Computed values

formula & symmetry & system & theory & result \\
\hline
SrPO3F & P21/c & - & r²SCAN & static relative permittivity 7.2 \\
Dy2CuB8O16 & P21/c & at 600 K & r²SCAN & 3rd-order/2nd-order force ratio in percent for thermal displacements with classical statistics 17; % of heat-carrying phonon scattering from 4ph processes 20; Wigner coherence term as a percentage of total κL 38 \\